Computed values

Crystal & Space group & Case & measured & Theory & Result \\
\hline
β-NaVO$_{3}$ & - & - & density = 2.92 g/cm³ (β, metamunirite, calculated from unit cell, X-ray) & r²SCAN & mass per unit volume 2.96 g/cm3; cohesive energy 5.35 eV/atom \\
orthorhombic SrMo$_{2}$N$_{3}$ & Cmmm & - & - & r2SCAN+rVV10 & mass per unit volume 6.52 g/cm3; energy above the lowest-energy combination of other phases 313 meV/atom; cohesive energy 5.28 eV/atom; DOS(E$_{F}$) 0.45 per eV per atom \\
SmNi4Sn & Cmmm & - & - & r²SCAN & mass per unit volume 9.13 g/cm3; energy above the lowest-energy combination of other phases 13 meV/atom; DOS(E$_{F}$) 0.81 per eV per atom \\
cubic double perovskite Sr$_{2}$AlNbO$_{6}$ & - & - & - & r²SCAN & mass per unit volume 5.50 g/cm3; energy above the lowest-energy combination of other phases -48 meV/atom; cohesive energy 6.36 eV/atom \\
monoclinic Li$_{3}$TcO$_{5}$ & P2$_{1}$/m & - & - & r2SCAN+rVV10 & mass per unit volume 3.33 g/cm3; energy above the lowest-energy combination of other phases 106 meV/atom; cohesive energy 4.70 eV/atom \\
orthorhombic NiSe$_{2}$ & Pnnm & - & NiSe2 (Pa-3): density = 6.7948 g/cm³ (300 K) & r2SCAN+rVV10 & mass per unit volume 6.71 g/cm3; cohesive energy 3.75 eV/atom; DOS(E$_{F}$) 0.456 per eV per atom \\
triclinic AlMoReO$_{8}$ & P-1 & - & - & r²SCAN & mass per unit volume 4.61 g/cm3; energy above the lowest-energy combination of other phases 7 meV/atom; cohesive energy 5.80 eV/atom \\
cubic Tl$_{2}$Ta$_{2}$O$_{7}$ & Fd-3m & - & - & r²SCAN & mass per unit volume 9.78 g/cm3; energy above the lowest-energy combination of other phases 48 meV/atom; cohesive energy 5.90 eV/atom; DOS(E$_{F}$) 0.04 per eV per atom \\
RaPaN2 & R-3m & - & - & r²SCAN & mass per unit volume 10.52 g/cm3; cohesive energy 5.72 eV/atom; DOS(E$_{F}$) 0.445 per eV per atom \\
hexagonal Ba$_{2}$ScGaO$_{5}$ & P6$_{3}$/mmc & - & - & r²SCAN & mass per unit volume 5.28 g/cm3; cohesive energy 5.80 eV/atom \\
ScInSi & Cmcm & - & - & r²SCAN & mass per unit volume 5.16 g/cm3; energy above the lowest-energy combination of other phases 99 meV/atom; cohesive energy 4.18 eV/atom; DOS(E$_{F}$) 0.54 per eV per atom \\
gamma-Ca$_{2}$SiO$_{4}$ & - & - & density = 2.94 g/cm³ (γ, olivine type) & r²SCAN & mass per unit volume 2.98 g/cm3; energy above the lowest-energy combination of other phases -34 meV/atom; cohesive energy 6.21 eV/atom \\
tetragonal HfTiSe & P4/nmm & - & - & r2SCAN+rVV10 & mass per unit volume 8.77 g/cm3; energy above the lowest-energy combination of other phases 52 meV/atom; cohesive energy 5.68 eV/atom; DOS(E$_{F}$) 0.42 per eV per atom \\
ScV4 & P4/nmm & no spin & - & GGA-PBE & mass per unit volume 5.33 g/cm3; cohesive energy 5.06 eV/atom; DOS(E$_{F}$) 1.61 per eV per atom \\
tetragonal BaNi$_{2}$Ge$_{2}$ & I4/mmm & - & - & GGA-PBE & mass per unit volume 6.46 g/cm3; energy above the lowest-energy combination of other phases 27 meV/atom; cohesive energy 4.25 eV/atom; DOS(E$_{F}$) 0.63 per eV per atom \\
trigonal PbCu$_{2}$SiS$_{4}$ & P3$_{1}$21 & - & PbCu2SiS4 (α, trigonal): density = 5.0664 g/cm³ (calculated from X-ray cell) & r2SCAN+rVV10 & mass per unit volume 5.16 g/cm3; energy above the lowest-energy combination of other phases 14 meV/atom; cohesive energy 4.13 eV/atom \\
LaRhPb & P-62m & - & - & r²SCAN & mass per unit volume 10.34 g/cm3; energy above the lowest-energy combination of other phases -41 meV/atom; cohesive energy 4.82 eV/atom; DOS(E$_{F}$) 0.94 per eV per atom \\
Pd6As2P & C2/m & - & - & r²SCAN & mass per unit volume 9.60 g/cm3; cohesive energy 4.10 eV/atom; DOS(E$_{F}$) 0.474 per eV per atom \\
CsCuO & Cmcm & - & - & r2SCAN+rVV10 & mass per unit volume 4.67 g/cm3; energy above the lowest-energy combination of other phases -48 meV/atom; cohesive energy 3.68 eV/atom \\
D011 NiAl$_{3}$ & - & - & density = 3.957 g/cm³ (X-ray) & r²SCAN & mass per unit volume 4.05 g/cm3; energy above the lowest-energy combination of other phases -12 meV/atom; cohesive energy 4.27 eV/atom; DOS(E$_{F}$) 0.26 per eV per atom \\
hexagonal LaAlSi & P-6m2 & - & - & r²SCAN & mass per unit volume 4.65 g/cm3; energy above the lowest-energy combination of other phases 12 meV/atom; cohesive energy 4.80 eV/atom; DOS(E$_{F}$) 0.23 per eV per atom \\
BaCaNi2Si2 & Pmc21 & - & - & r²SCAN & mass per unit volume 4.42 g/cm3; energy above the lowest-energy combination of other phases 38 meV/atom; cohesive energy 4.32 eV/atom; DOS(E$_{F}$) 0.62 per eV per atom \\
MgWN2 & P63/mmc & - & - & r²SCAN & mass per unit volume 10.13 g/cm3; cohesive energy 5.89 eV/atom \\
cubic Ho$_{2}$RuPt & Fm-3m & - & - & r²SCAN & mass per unit volume 13.18 g/cm3; energy above the lowest-energy combination of other phases 51 meV/atom; DOS(E$_{F}$) 0.38 per eV per atom \\
Be2Zn & Fd-3m & - & - & GGA-PBE & mass per unit volume 4.62 g/cm3; energy above the lowest-energy combination of other phases 64 meV/atom; cohesive energy 2.79 eV/atom; DOS(E$_{F}$) 0.12 per eV per atom \\
cubic Th$_{4}$C$_{3}$O & Pm-3m & - & - & GGA-PBE & mass per unit volume 10.96 g/cm3; energy above the lowest-energy combination of other phases 21 meV/atom; cohesive energy 7.42 eV/atom; DOS(E$_{F}$) 0.59 per eV per atom \\
tetragonal HfCr$_{2}$Ga$_{4}$ & I4/mmm & - & - & r²SCAN & mass per unit volume 8.55 g/cm3; energy above the lowest-energy combination of other phases 61 meV/atom; cohesive energy 3.75 eV/atom; DOS(E$_{F}$) 0.24 per eV per atom \\
orthorhombic Na$_{2}$SnP$_{2}$ & Pnma & - & - & r2SCAN+rVV10 & mass per unit volume 3.24 g/cm3; energy above the lowest-energy combination of other phases 78 meV/atom; cohesive energy 2.93 eV/atom \\
tetragonal Sc$_{2}$Ru & I4/mcm & - & - & GGA-PBE & mass per unit volume 5.29 g/cm3; cohesive energy 5.43 eV/atom; DOS(E$_{F}$) 0.66 per eV per atom \\
LiGaP2S6 & P312 & - & - & optB86b-vdW & mass per unit volume 2.75 g/cm3; energy above the lowest-energy combination of other phases 2 meV/atom \\
cubic Pb$_{3}$Bi & Pm-3m & - & - & r2SCAN+rVV10 & mass per unit volume 11.20 g/cm3; energy above the lowest-energy combination of other phases 22 meV/atom; cohesive energy 2.94 eV/atom; DOS(E$_{F}$) 0.51 per eV per atom \\
rhombohedral CaLaNi$_{4}$ & R-3m & - & - & r²SCAN & mass per unit volume 7.34 g/cm3; energy above the lowest-energy combination of other phases 15 meV/atom; cohesive energy 4.30 eV/atom; DOS(E$_{F}$) 0.81 per eV per atom \\